With r2SCAN on r2SCAN+rVV10 geometries, we obtain for a polar o-phase (Pca21) ZrO<sub>2</sub> (101) film with 8 layers of metal ions and vacuum on both sides (polar axis c, at -3% biaxial strain, with 1 × (OH⁻ added on the positive face and H⁺ added on the negative face) per 35 Å² cell) (remark: not checked against measurements; rough, as the bare film leaves this phase) a ΔE per surface charge pair added by H<sub>2</sub>O uptake, vs. the bare slab (negative if favorable) of -2.541 eV.

With r2SCAN on r2SCAN+rVV10 geometries, we obtain for a polar o-phase (Pca21) HfO<sub>2</sub> (001) film with 6 layers of metal ions and vacuum on both sides (polar axis c, 1×2 cell, with 1 × (OH⁻ added on the positive face and H⁺ added on the negative face) per 52 Å² cell) (remark: not checked against measurements; includes the effect of the field from its faces' net charge; rough, as the bare film leaves this phase) a ΔE per surface charge pair added by H<sub>2</sub>O uptake, vs. the bare slab (negative if favorable) of 0.479 eV.

With PBEsol on r2SCAN+rVV10 geometries, we obtain for a free-standing (0001) film of 2 cation layers cut from wurtzite (P63mc) ZnO (2×2 cell, with 2 × (F⁻ added on the positive face and H⁺ added on the negative face) per 36 Å² cell) (remark: not checked against measurements; rough, as the bare film leaves this phase) a ΔE per surface charge pair added by HF uptake, vs. the bare slab (negative if favorable) of -0.888 eV.

Calculations on a polar o-phase (Pca21) Hf<sub>0.5</sub>Zr<sub>0.5</sub>O<sub>2</sub> (011) film with 8 layers of metal ions and vacuum on both sides (polar axis c, Hf and Zr in alternate planes, at -1.5% biaxial strain, with 1 × (OH⁻ added on the positive face and H⁺ added on the negative face) per 36 Å² cell) with r2SCAN on r2SCAN+rVV10 geometries (remark: not checked against measurements; rough, as the bare film leaves this phase) yield a ΔE per surface charge pair added by H<sub>2</sub>O uptake, vs. the bare slab (negative if favorable) of -0.908 eV.